Calculated properties

monoclinic In₄GaP₅ (space group Cm) ((010) biaxial strain, ε∥ = +3%, ε⊥ = 0) was studied in PET-OMat-S+D3(BJ) (machine-learned potential), where its energy relative to the unstrained cell equals 20.95 meV/atom and its mean in-plane stress, positive in tension equals 4.273 GPa.
monoclinic MnFe₂CoNi₈ (space group C2/m) (-1% [100] uniaxial strain) was studied in SevenNet-0 (machine-learned potential), where its energy relative to the unstrained cell equals 0.586 meV/atom and its uniaxial stress, positive in tension equals -1.625 GPa.
Within MEAM (force field), 15R-SiC ((0001) in-plane biaxial strain of +0.5%) is found to have an energy relative to the unstrained cell of 0.964 meV/atom and a mean in-plane stress, positive in tension of 2.971 GPa.
Within rSCAN, a two-dimensional structure of AuAlSe₂ (biaxial strain ε∥ = +3%) is found to have an energy relative to the unstrained cell of 12.16 meV/atom and a mean in-plane stress, positive in tension of 1.433 N/m.
Within LDA, wurtzite InP (space group P63mc) (+3.6% uniaxial strain along [0001]) is found to have an energy relative to the unstrained cell of 11.83 meV/atom and a uniaxial stress, positive in tension of 4.226 GPa.
Within r2SCAN+rVV10, h-BN (-1.5% [1-100] uniaxial strain) is found to have an energy relative to the unstrained cell of 5.705 meV/atom and a uniaxial stress, positive in tension of -13.55 GPa.
MgZnSe2 (space group P3m1) (+1.6% biaxial strain in the (0001) plane) was studied in PBEsol+D3(BJ), where its energy relative to the unstrained cell equals 3.497 meV/atom and its mean in-plane stress, positive in tension equals 1.425 GPa.
In2Ga4As5Sb (space group P3m1) (+1% uniaxial strain along [11-20]) was studied in PBE, where its energy relative to the unstrained cell equals 0.684 meV/atom and its uniaxial stress, positive in tension equals 0.789 GPa.
rhombohedral Zn₃InAlO₆ (space group R3m) (-1% [0001] uniaxial strain) was studied in PET-MAD-S 1.6 (machine-learned potential), where its energy relative to the unstrained cell equals 0.734 meV/atom and its uniaxial stress, positive in tension equals -2.061 GPa.
Within PBE+D3(BJ), tetragonal Cu₂InAlS₄ (space group I-4) ((001) in-plane biaxial strain of +1%) is found to have an energy relative to the unstrained cell of 0.754 meV/atom and a mean in-plane stress, positive in tension of 0.714 GPa.
Within PET-MAD-S 1.6 (machine-learned potential), trigonal Rb₄PtPdC₄ (space group P-3m1) ((0001) in-plane biaxial strain of +3%) is found to have an energy relative to the unstrained cell of 8.438 meV/atom and a mean in-plane stress, positive in tension of 1.578 GPa.
Within EAM (force field), Co2Ag2Al3 (space group Cm) (-1% uniaxial strain along [001]) (remark: doubtful: it relaxed to a cell whose proportions differ from the given one's by over 8%) is found to have an energy relative to the unstrained cell of 0.731 meV/atom and a uniaxial stress, positive in tension of -1.576 GPa.
Within PBEsol, a two-dimensional structure of Si₃C₅ (biaxial strain ε∥ = +1.6%) is found to have an energy relative to the unstrained cell of 8.358 meV/atom and a mean in-plane stress, positive in tension of 4.381 N/m.
Within LDA, orthorhombic GeSe (-1.5% [001] uniaxial strain) is found to have an energy relative to the unstrained cell of 0.423 meV/atom and a uniaxial stress, positive in tension of -0.344 GPa.
Within CHGNet 0.3.0 (machine-learned potential), FeSbO4 (space group F222) (+1.6% biaxial strain in the (100) plane) is found to have an energy relative to the unstrained cell of 4.059 meV/atom and a mean in-plane stress, positive in tension of 3.020 GPa.
Within PBEsol, orthorhombic Au₃Cu₃Sn₂ (space group Amm2) (+3% [100] uniaxial strain) (remark: doubtful) is found to have an energy relative to the unstrained cell of 2.266 meV/atom.